HSE06 on r2SCAN geometries predicts that an extra Ni atom in amorphous Si2N2O (charge 0, mean over cells' lowest sites) (remark: not checked against measurements; a learned potential made the glass) has a solution energy relative to an isolated Ni atom of -2.28 eV.
rev-vdW-DF2 gives SiH3 on the hfac-covered Ru(0001) surface (1.3 hfac nm⁻²) (1.59 nm² cell, hfac: hexafluoroacetylacetonate) a shortest Si–Ru bond length between adsorbate and surface of 2.35 Å, a shortest H–Ru bond length between adsorbate and surface of 1.69 Å and a maximum Si-H bond length within the adsorbate of 1.88 Å.